DFT results

1. shorted FeCAP made of (001)-oriented Pca21 HfO2 and W(110) electrodes, 8 cation planes thick, bcc W strained to fit the film, abrupt single-domain model, polarization counted from cubic fluorite, with 1/2 O added for each outermost cation at its top interface, at the bottom electrode: PBEsol on r²SCAN+rVV10 geometries (remark: the same calculation in r2SCAN+rVV10 missed its lab check; includes any change in the interface's bonding) switching-induced shift of the electron injection barrier (P away from minus toward the electrode) -0.46 eV
2. a shorted capacitor of polar (Pca21) Hf0.5Zr0.5O2 (001) between Mo(110) electrodes, 8 cation planes thick, ordered alloy, bcc Mo strained to fit the film, abrupt single-domain model, polarization counted from cubic fluorite, with V in place of all the outermost cations and 1/2 O added for each outermost cation at its top interface, at the top electrode: PBEsol on r²SCAN+rVV10 geometries (remark: the same calculation in r2SCAN+rVV10 missed its lab check; sensitive to spin; includes any change in the interface's bonding) switching-induced shift of the electron injection barrier (P away from minus toward the electrode) -0.09 eV
3. a shorted capacitor of wurtzite Al0.67Sc0.33N (0001) between Mo(110) electrodes, 8 cation planes thick, ordered alloy with zigzag chains of the rarer cation, bcc Mo strained to fit the film, abrupt single-domain model, with 1/3 H added for each outermost cation at its top interface, at the bottom electrode: TASK on r²SCAN+rVV10 geometries (remark: the same calculation in r2SCAN+rVV10 missed its lab check; includes any change in the interface's bonding) switching-induced shift of the electron injection barrier (P away from minus toward the electrode) -0.35 eV
4. zero-bias junction of w-Al0.67Sc0.33N(0001) with Ti-terminated TiN(111) on both sides, 8 cation planes thick, ordered alloy with zigzag chains of the rarer cation, rock-salt TiN strained to fit the film, single domain, with 1/3 O added for each outermost cation at its top interface, at the top electrode: spin-polarized r²SCAN+rVV10 on geometries relaxed without spin (remark: the same calculation in r2SCAN+rVV10 missed its lab check; the electrode is strained by up to 5.6%; an interface reacted; sensitive to spin; carriers spilled into the film in r2SCAN+rVV10, so barriers and fields reflect a pinned band edge, not the interface; includes any change in the interface's bonding) switching-induced shift of the electron injection barrier (P away from minus toward the electrode) -1.69 eV
5. shorted FeCAP made of (001)-oriented Pca21 ZrO2 and W(110) electrodes, 8 cation planes thick, bcc W strained to fit the film, abrupt single-domain model, polarization counted from cubic fluorite, with 1/2 O removed and 1/2 N added for each outermost cation at its top interface, at the bottom electrode: PBEsol with a finer k-mesh on r²SCAN+rVV10 geometries (remark: the same calculation in r2SCAN+rVV10 missed its lab check; includes any change in the interface's bonding) switching-induced shift of the electron injection barrier (P away from minus toward the electrode) -0.35 eV
6. a shorted capacitor of polar (Pca21) Hf0.5Zr0.5O2 (001) between W(110) electrodes, 8 cation planes thick, ordered alloy, bcc W strained to fit the film, abrupt single-domain model, polarization counted from cubic fluorite, with Zr in place of all the outermost cations at its top interface, at the bottom electrode: PBEsol with a finer k-mesh on r²SCAN+rVV10 geometries (remark: the same calculation in r2SCAN+rVV10 missed its lab check; includes any change in the interface's bonding) switching-induced shift of the electron injection barrier (P away from minus toward the electrode) -0.44 eV
7. shorted Hf0.5Zr0.5O2-based FeCAP (Pca21 phase, (001) orientation) with CoSi2(001) electrodes terminated by silicon, 8 cation planes thick, ordered alloy, fluorite-type CoSi2 strained to fit the film, abrupt single-domain model, polarization counted from cubic fluorite, with 1/2 F added for each outermost cation at its top interface, at the top electrode: RPBE on r²SCAN+rVV10 geometries (remark: the same calculation in r2SCAN+rVV10 missed its lab check; the electrode is strained by up to 5.1%; an electrode reconstructed; includes any change in the interface's bonding) switching-induced shift of the electron injection barrier (P away from minus toward the electrode) 0.01 eV